Computed values

When the transition state of the gas-phase ligand exchange PtH(CH3)2Cp + AlH3 → PtH2(CH3)Cp + AlH2(CH3) (step 2 of the 2-step singlet mechanism) is calculated with ωB97X-D3(BJ), the imaginary frequency ν‡ (absolute value) is 132 cm⁻¹, the additional inter-reactant Pt–Al bond distance is 2.65 Å, the Pt-Al Mayer bond order (extra bond between the reactants) is 0.32 and the Hirshfeld charge of the first reactant fragment is 0.12 e.
When Ta-for-Cu substitution at the (211) twin boundary in θ-CuAl2 (areal solute density 1.36 atoms/nm²) is calculated with LAK + Landauer transport (remark: the same calculation in r2SCAN missed its lab check on pure metals' clean boundaries; may include another fault beside the boundary; a lower, rearranged form isn't counted; may not be converged), the ΔRA relative to the clean boundary is 0.167 fΩ m², the area-normalized resistance is 1.12 fΩ m², the average reflection probability R is 51.0 % and the ballistic Landauer conductance per unit area is 0.4570 ×10¹⁵ S/m².
We ran HSE06 on r²SCAN+rVV10 geometries on antipolar orthorhombic (Pbca) ZrO2 with Se on 1.56% of the anion sites (stress-free, Zr32O63Se cell) (remark: not checked against measurements) and found that its ΔE relative to the polar Pca2_1 phase is -10.2 meV per formula unit.
When Se-site Si in free-standing 1T-HfSe2 single layer is calculated with rev-vdW-DF2 (remark: depends on the cell's size; such values missed their lab check), the (0/−1) thermodynamic transition level above the valence band edge is 0.51 eV, the (0/−1) thermodynamic transition level below the conduction band edge is 0.06 eV and the ε(0/-1) − E_vac is -5.18 eV.